Computed values

## tetragonal RbReO₄ (101) surface (I4₁/a), O-terminated, with O, Re and O beneath, from the bulk band edges
DFT (r2SCAN) results
ionization energy: 9.04 eV

## Ho3PON4 (I4/mcm), (101) surface, ending in half a plane of ON2 over Ho, N, HoP, N, Ho, ON2 and Ho, from the bulk band edges
DFT (r2SCAN) results
remark: 4f levels left out
ionization energy: 4.70 eV